| Crystal | Symmetry | Method | Result |
|---|---|---|---|
| Ir4TiMg3 | #123 | r2SCAN | states at Fermi level with spin-orbit coupling 0.35 per eV per atom; cohesive energy with spin-orbit coupling 5.01 eV/atom |
| LiMoO6As | #33 | r2SCAN | electrons per atom (filled shells, Mo 4d) 3.4; band centre from the valence band top (filled shells, Mo 4d) -3.92 eV; electrons per atom (filled shells, As 4s) 0.5; band centre from the valence band top (filled shells, As 4s) -8.59 eV; electrons per atom (filled shells, As 4p) 1.2; band centre from the valence band top (filled shells, As 4p) -4.76 eV |
| Bi6PdBa2 | #164 | r²SCAN+rVV10 | permittivity at 633 nm (ε1) -10; permittivity at 633 nm (ε2) 20 |
| C7H6MnN4O2 | #14 | HSE06 | theoretical band gap 3.54 eV |
| Bi2PtBa2 | #12 | r²SCAN+rVV10 | states at the Fermi level 0.41 per eV per atom |
| IrRuInBa3O9 | #186 | r2SCAN | mean Bader charge (Ba) 1.61 e; mean Bader charge (In) 2.03 e; mean Bader charge (Ru) 1.96 e; mean Bader charge (Ir) 1.75 e; mean Bader charge (O) -1.18 e |
| Rh5Si2B | #55 | r2SCAN | states at the Fermi level per eV per atom of its element (Rh 4d) 0.52; states at the Fermi level per eV per atom of its element (Si 3p) 0.087; states at the Fermi level per eV per atom of its element (B 2p) 0.077 |
| LuSeO3Cl | #62 | r2SCAN | formation energy -2.19 eV/atom |